First-principles data

trigonal CaInVF6 (No. 149) (under uniaxial strain of +2% in the [0001] direction) was studied in HSE, where its calculated band gap equals 3.46 eV.

cubic MgPtNiIn (No. 216) (under 4 GPa pressure) was studied in r²SCAN, where its density of states within about 0.2 eV of the Fermi energy equals 0.487 states/eV per atom and its average v_F equals 6.976 10⁵ m/s.

Within PBEsol+SOC, IrCuS4 (Cmmm) is found to have a density of states within about 0.2 eV of the Fermi energy of 0.911 states/eV per atom.

Nb3MoAl2B2 (P3m1) was studied in TPSS, where its density of states within about 0.2 eV of the Fermi energy equals 0.391 states/eV per atom.

Within LAK, monoclinic CrPtPdNi (No. 10) is found to have a density of states within about 0.4 eV of the Fermi energy of 0.765 states/eV per atom, an electron spin polarization in an energy window around E_F of -13.22 % and a max. atomic spin moment m_s of 3.516 μ_B.

trigonal Mg5ZnSe3Te3 (No. 156) ((11-20)-plane biaxial strain: +1.5%, cell clamped out of plane) was studied in HSE, where its electron band mass equals 0.19 m_e.

Within r²SCAN, Zn2LaBiO6 (R-3) is found to have an electron band mass of 0.49 m_e.

cubic FeCu7 (No. 225) was studied in BEEF-vdW, where its net spin moment equals 0.30 μ_B/atom.

Ag3AuC4N4S4 (P1) was studied in sX-LDA, where its calculated direct band gap equals 3.539 eV.

Within PET-OMAD-S (machine-learned potential), hexagonal Ni2Ge (No. 194) is found to have an atomic volume of 11.4 Å³/atom.

Within GGA-PBEsol, TiCoIrAl (P4222) (remark: without LO-TO splitting) is found to have a top zone-centre optical mode of 392 cm-1.

LiInGeS4 (I-4) was studied in GAM, where its Hill-averaged shear modulus G_H equals 14.77 GPa, its aggregate Young's modulus Y (VRH) equals 37.54 GPa, its elastic stiffness constant C11 equals 40.51 GPa, its elastic stiffness constant C12 equals 13.45 GPa and its elastic stiffness constant C13 equals 24.74 GPa.

orthorhombic Rb3ReO4 (No. 44) (under uniaxial strain of +1.2% in the [001] direction) was studied in AM05, where its calculated direct band gap equals 1.798 eV.

triclinic C12H12Cl4CuN2 (No. 2) was studied in DD-RSH-CAM, where its calculated band gap equals 3.82 eV.

triclinic C14H22CuN4 (No. 2) (under 1 GPa pressure) was studied in r2SCAN+D3(BJ) (remark: without LO-TO splitting), where its top zone-centre optical mode equals 3534 cm-1.

Within HSE, TiTa2Mo (Immm) is found to have a calculated band gap of 0.00 eV.